First-principles data

formula	symmetry	case	functional	result
SnGe2Se2Te	P3m1	(11-20) surface, 8.3 Å film	GGA-PBEsol	electron affinity 4.13 eV
YScAlN3	C2/c	-	GGA-PBE	heat of formation -1.38 eV atom⁻¹